MoCuAl2 in P4/mmm
functional: LDA
elastic constant C13: 135.3 GPa
elastic constant C33: 253.4 GPa
elastic constant C44: 117.6 GPa
largest spin moment on one atom: 0.000 μB
Poisson's ratio (Hill average): 0.291
longitudinal speed of sound in a polycrystal: 6.561 km/s

Al1 Hf1 In1 Zr1 in P4mm
functional: PBEsol
elastic constant C13: 73.49 GPa
elastic constant C33: 175.3 GPa
elastic constant C44: 83.49 GPa
Drude plasma energy (mean over directions): 4.696 eV
Drude plasma energy (in the basal plane): 5.388 eV
Drude plasma energy (along c): 2.844 eV

Al1 H1 O3 Sr2 in I4mm
functional: PBEsol
elastic constant C13: 59.44 GPa
elastic constant C33: 149.7 GPa
elastic constant C44: 54.80 GPa
Poisson's ratio (Hill average): 0.241
longitudinal speed of sound in a polycrystal: 6.388 km/s
transverse speed of sound in a polycrystal: 3.732 km/s

Cd1 P1 Rb1 in P4/nmm
functional: PBEsol
elastic constant C13: 15.70 GPa
elastic constant C33: 37.08 GPa
elastic constant C44: 12.82 GPa
Poisson's ratio (Hill average): 0.246
longitudinal speed of sound in a polycrystal: 3.309 km/s
transverse speed of sound in a polycrystal: 1.922 km/s

Fr2 I5 Nb1 Se1 in I4mm
functional: PBEsol
elastic constant C13: 7.71 GPa
elastic constant C33: 15.45 GPa
elastic constant C44: 6.94 GPa
Poisson's ratio (Hill average): 0.281
longitudinal speed of sound in a polycrystal: 1.806 km/s
transverse speed of sound in a polycrystal: 0.997 km/s

Pb4SSeTe2 in R3m
functional: PBEsol
elastic constant C13: 39.10 GPa
elastic constant C33: 70.53 GPa
elastic constant C44: 46.88 GPa
Poisson's ratio (Hill average): 0.260
longitudinal speed of sound in a polycrystal: 3.274 km/s
transverse speed of sound in a polycrystal: 1.865 km/s

Mg1 Se7 Zn6 in R3m
functional: PBEsol
elastic constant C13: 37.63 GPa
elastic constant C33: 112.0 GPa
elastic constant C44: 21.05 GPa
Poisson's ratio (Hill average): 0.319
longitudinal speed of sound in a polycrystal: 4.370 km/s
transverse speed of sound in a polycrystal: 2.255 km/s

Al2 Cu1 Zr1 in P4/mmm
functional: HISS
elastic constant C13: 72.74 GPa
elastic constant C33: 201.0 GPa
elastic constant C44: 100.5 GPa
Poisson's ratio (Hill average): 0.219
longitudinal speed of sound in a polycrystal: 6.510 km/s
transverse speed of sound in a polycrystal: 3.906 km/s

Al1 Na1 Se4 Si1 in I-4
functional: PBEsol
elastic constant C13: 17.97 GPa
elastic constant C33: 24.07 GPa
elastic constant C44: 16.49 GPa
Poisson's ratio (Hill average): 0.278
longitudinal speed of sound in a polycrystal: 3.244 km/s
transverse speed of sound in a polycrystal: 1.798 km/s

Ga1 O4 Ta1 in I41md
functional: PBEsol
elastic constant C13: 159.9 GPa
elastic constant C33: 412.4 GPa
elastic constant C44: 99.16 GPa
Poisson's ratio (Hill average): 0.304
longitudinal speed of sound in a polycrystal: 6.665 km/s
transverse speed of sound in a polycrystal: 3.540 km/s

Ba1 La1 Mg2 in P4/mmm
functional: r2SCAN
elastic constant C13: 20.27 GPa
elastic constant C33: 30.99 GPa
elastic constant C44: 26.17 GPa
Poisson's ratio (Hill average): 0.253
longitudinal speed of sound in a polycrystal: 3.433 km/s
transverse speed of sound in a polycrystal: 1.973 km/s

BAlPSb in R3m
functional: LDA
elastic constant C13: 38.48 GPa
elastic constant C33: 217.2 GPa
elastic constant C44: 50.85 GPa
Poisson's ratio (Hill average): 0.223
Vickers hardness (empirical estimate): 9.580 GPa
longitudinal speed of sound in a polycrystal: 6.519 km/s

Lu2 Mo1 W1 in P4mm
functional: PBEsol
elastic constant C13: 48.71 GPa
elastic constant C33: 123.5 GPa
elastic constant C44: 46.38 GPa
Drude plasma energy (mean over directions): 4.367 eV
Drude plasma energy (in the basal plane): 4.619 eV
Drude plasma energy (along c): 3.814 eV

GaAl5PAs5 in P3m1
functional: PBEsol
elastic constant C13: 36.29 GPa
elastic constant C33: 153.0 GPa
elastic constant C44: 32.31 GPa
Poisson's ratio (Hill average): 0.272
Vickers hardness (empirical estimate): 6.024 GPa
longitudinal speed of sound in a polycrystal: 5.809 km/s

CsLiCdO2 in P3m1
functional: PBEsol
elastic constant C13: 50.12 GPa
elastic constant C33: 112.3 GPa
elastic constant C44: 26.57 GPa
Poisson's ratio (Hill average): 0.312
longitudinal speed of sound in a polycrystal: 4.029 km/s
transverse speed of sound in a polycrystal: 2.108 km/s

InCdBiCl6 in P312
functional: PBEsol
elastic constant C13: 13.09 GPa
elastic constant C33: 15.53 GPa
elastic constant C44: 6.81 GPa
Poisson's ratio (Hill average): 0.354
longitudinal speed of sound in a polycrystal: 2.517 km/s
transverse speed of sound in a polycrystal: 1.198 km/s

Zn2SnS4 in I-4
functional: PBEsol
elastic constant C13: 29.79 GPa
elastic constant C33: 61.12 GPa
elastic constant C44: 32.96 GPa
Poisson's ratio (Hill average): 0.252
longitudinal speed of sound in a polycrystal: 4.271 km/s
transverse speed of sound in a polycrystal: 2.459 km/s

Al4PAs2Sb in P-42m
functional: GAM
elastic constant C13: 41.33 GPa
elastic constant C33: 99.57 GPa
elastic constant C44: 50.81 GPa
Poisson's ratio (Hill average): 0.227
Vickers hardness (empirical estimate): 6.130 GPa
longitudinal speed of sound in a polycrystal: 5.757 km/s

F6 V1 Zn1 in P312
functional: PBEsol
elastic constant C13: 42.48 GPa
elastic constant C33: 122.8 GPa
elastic constant C44: 22.72 GPa
largest spin moment on one atom: 0.832 μB
Poisson's ratio (Hill average): 0.336
longitudinal speed of sound in a polycrystal: 4.586 km/s

Ag1 Co2 Ga2 in P-3m1
functional: PBEsol
elastic constant C13: 74.10 GPa
elastic constant C33: 320.6 GPa
elastic constant C44: 26.05 GPa
largest spin moment on one atom: 0.140 μB
Poisson's ratio (Hill average): 0.389
longitudinal speed of sound in a polycrystal: 4.724 km/s

Hf2 S2 Se4 Zr1 in P3m1
functional: HSE06+D3(BJ)
elastic constant C13: 11.72 GPa
elastic constant C33: 57.88 GPa
elastic constant C44: 17.57 GPa
Poisson's ratio (Hill average): 0.206

Ca4 Ge1 Se5 in I4
functional: PBEsol
elastic constant C13: 15.40 GPa
elastic constant C33: 113.7 GPa
elastic constant C44: 23.64 GPa
Poisson's ratio (Hill average): 0.233
longitudinal speed of sound in a polycrystal: 4.741 km/s
transverse speed of sound in a polycrystal: 2.799 km/s

Au3 Hf1 in I4/mmm
functional: PBEsol
elastic constant C13: 165.8 GPa
elastic constant C33: 207.5 GPa
elastic constant C44: 86.04 GPa
Drude plasma energy (mean over directions): 5.457 eV
Drude plasma energy (in the basal plane): 5.838 eV
Drude plasma energy (along c): 4.601 eV

Au1 Pd1 in P-6m2
functional: PBEsol
elastic constant C13: 136.9 GPa
elastic constant C33: 290.5 GPa
elastic constant C44: 36.64 GPa
Poisson's ratio (Hill average): 0.380
longitudinal speed of sound in a polycrystal: 4.002 km/s
transverse speed of sound in a polycrystal: 1.763 km/s